First-principles data

Task: estimate the r²SCAN result for BaLaLuO2 [P4/mmm] (1 + 1 superlattice).
Answer: volume 30.8 Å³/atom

Task: estimate the GGA-PBEsol result for NbGeO₄ [P-42₁m] (2 + 2 superlattice).
Answer: volume 10.8 Å³/atom

Task: estimate the MACE-MPA-0 (machine-learned potential) result for Ru₆Al₅Ge [Cmmm].
Answer: volume 13.7 Å³/atom

Task: estimate the MACE-MPA-0 (machine-learned potential) result for LuIrAl2 [Cmcm].
Answer: volume 18.2 Å³/atom